| Crystal | Case | Theory | Remark | Fermi-level-independent charge state in the band gap of amorphous In₃GaZn₂O₈ [e] |
|---|---|---|---|---|
| C_O near the a-Al₂O₃/a-In₃GaZn₂O₈ interface | depth in a-In₃GaZn₂O₈ = 5.3 Å, relative to interface 1 | HSE06 hybrid DFT | one site in one model; shallow levels aren't counted; includes a wider rearrangement of the stack | 6 |
| In interstitial near the amorphous HfO₂/amorphous In₃GaZn₂O₈ interface | on the amorphous HfO₂ side of interface 1 at 0.5 Å, 5 O neighbours in the +3 state and 5 O + 1 Zn in the +1 state | r2SCAN meta-GGA | one site in one model; shallow levels aren't counted; includes a wider rearrangement of the stack; the defect moves or rebonds away from this site | 3 |